Within PBEsol, HfFePd6 (P4/mmm) (on the lattice of HfTiPd6) (remark: doubtful: the average over energy may be far from the value at the Fermi level itself, and can even change the other way) is found to have an electronic density of states near the Fermi level (within about 0.4 eV) of 0.671 states/eV per atom. ordered Hf1.5Ti0.5BiAs (P-3m1) (P-3m1 atomic arrangement with 0% mixed pairs) was studied in PBEsol, where its electronic density of states near the Fermi level (within about 0.4 eV) equals 0.351 states/eV per atom and its ΔE vs. P3m1 order equals 3.289 meV atom⁻¹. ZrMoSi (Pnma) (+1.5% biaxial strain in the (001) plane) was studied in PBEsol, where its electronic density of states near the Fermi level (within about 0.4 eV) equals 0.479 states/eV per atom, its strain energy Es equals 8.161 meV atom⁻¹ and its average of the two in-plane principal stresses (tension taken as positive) equals 5.302 GPa. ordered Hf0.5Zr0.5Se1.75Te0.25 (Cm) was studied in vdW-DF-cx, where its electronic density of states near the Fermi level (within about 0.4 eV) equals 0.164 states/eV per atom. Within r2SCAN, Cu8 Sn3 (C2/m) is found to have an electronic density of states near the Fermi level (within about 0.4 eV) of 0.290 states/eV per atom, a modulus of rigidity (Hill average) of 21.88 GPa, a polycrystalline Young's modulus (Hill) of 61.72 GPa, a VRH Poisson's ratio of 0.410, a polycrystalline longitudinal sound velocity of 3.991 km/s and a polycrystalline shear wave velocity of 1.555 km/s. PuGe2 (C2/c) (+2.25% uniaxial strain along [001]) was studied in PBEsol (remark: doubtful: the cells may differ in a second way, such as a distortion that only some of them made, so their differences needn't come from the stated change), where its electronic density of states near the Fermi level (within about 0.4 eV) equals 2.114 states/eV per atom, its strain energy Es equals 0.942 meV atom⁻¹ and its uniaxial stress σ (positive in tension) equals 1.324 GPa. C1 Ge2 Sn3 (P-4m2) (uniaxially strained by +1.5% along [001], zero transverse strain) was studied in r2SCAN, where its electronic density of states near the Fermi level (within about 0.4 eV) equals 0.129 states/eV per atom, its strain energy Es equals 1.662 meV atom⁻¹ and its uniaxial stress σ (positive in tension) equals 1.580 GPa. Within r2SCAN, Fe6Mg2SnPb3 (Imm2) (at 9 GPa) is found to have an electronic density of states near the Fermi level (within about 0.4 eV) of 0.616 states/eV per atom, an electron spin polarization in an energy window around EF of -49.97 % and a largest atomic spin magnetic moment of 2.542 μB.